Simulation summary

Crystal & Space group & Method & n_∞ & Optical dielectric constant & Refractive index at 589 nm & Long-wavelength Δn & Birefringence (λ = 589 nm) & Abbe value \\
\hline
C11H16O2S5 & P2_1 & r2SCAN+rVV10 shifted to the HSE06 gap & 1.86 & 3.45 & 1.93 & 0.199 & 0.274 & 12 \\